Computed values

Compound, Space group, Method, Real part of the dielectric constant at a wavelength of 633 nm, Absorptive part ε2 of the complex permittivity for 633 nm light
Zr2ZnLaN4, "Cmcm, No. 63", r²SCAN, 4.6, 3.7
La3Ni2Rh2As4, P-3m1, r²SCAN, 2.9, 14